{"formula": "Cu2LaZn10", "sg": "Fmmm, No. 69", "xc": "r2SCAN", "ħω_p (intraband, unscreened) [eV]": 5.03, "smallest principal value of unscreened ħω_p [eV]": 4.40, "lowest plasmon excitation energy [eV]": 12.37, "negative of the ratio of the real to the imaginary part of the permittivity at 633 nm": 0.37, "solar absorptance at zero transmittance [%]": 29, "daylight transmittance of a 10 nm film [%]": 15}
{"formula": "Y2TaPd9", "sg": "P4/mmm", "xc": "r2SCAN", "ħω_p (intraband, unscreened) [eV]": 3.24, "lowest plasmon excitation energy [eV]": 9.62, "solar absorptance at zero transmittance [%]": 46, "daylight transmittance of a 10 nm film [%]": 14, "bandwidth of hyperbolic dispersion [eV]": 0.00, "mean imaginary part of the interband dielectric function from 800 to 2500 nm": 10}
{"formula": "Ca2Ni2Zn", "sg": "C2/c", "xc": "r2SCAN", "ħω_p (intraband, unscreened) [eV]": 3.20, "smallest principal value of unscreened ħω_p [eV]": 2.80, "lowest plasmon excitation energy [eV]": 6.06, "negative of the ratio of the real to the imaginary part of the permittivity at 633 nm": 0.35, "solar absorptance at zero transmittance [%]": 40, "daylight transmittance of a 10 nm film [%]": 29}
{"formula": "Ag2Al3La2", "sg": "C2/m, No. 12", "xc": "r2SCAN", "ħω_p (intraband, unscreened) [eV]": 3.39, "smallest principal value of unscreened ħω_p [eV]": 3.04, "lowest plasmon excitation energy [eV]": 12.39, "negative of the ratio of the real to the imaginary part of the permittivity at 633 nm": 0.18, "solar absorptance at zero transmittance [%]": 39, "daylight transmittance of a 10 nm film [%]": 23}